DFT results

Au2SiPSb [Amm2]
functional: PBE
DOS within ~0.4 eV of E$_{F}$: 0.388 states/eV per atom

AsFeRe [P$\bar{6}$2m], P substituting for As (PAs) (3-fold site), substitution level 1/9
functional: PBE
a-axis lattice constant: 5.894 Å
length of lattice vector c: 3.903 Å
average bond length at the dopant site (3 nearest neighbors): 2.159 Å
relative change in volume per atom: -1.052 %

PdTe2, (10-10) film, about 11 Å thick, with I for the outermost Te
functional: PBE
DOS within ~0.2 eV of E$_{F}$: 0.295 states/eV per atom

TiO2 [Fd-3m], N substituting for O, 1 in 16
functional: PBE+U
net magnetic moment of the simulation cell (spin only): 1 μB
maximum site-projected spin moment: 0.826 μB

FeB4 [Pnnm], (010) surface, 10.5 Å film
functional: PBEsol
average nearest-neighbor distance: 1.741 Å
slab thickness between the outermost nuclei: 9.944 Å
minimum atomic pair distance r$_{min}$: 1.632 Å

ordered Zr$_{0.5}$Ti$_{0.5}$Ni$_{4}$As$_{2}$ [Cmmm]
functional: LAK
remark: doubtful: it includes the strain energy of another functional's geometry
enthalpy of formation: -0.41 eV/atom

BaS$_{2}$Sn(010) surface [P2$_{1}$/c], 6.0 Å slab
functional: PBEsol
electron affinity: 2.00 eV

Fe$_{2}$NiPt [Pmmm]
functional: LDA
net magnetic moment μ: 1.55 μ_B/atom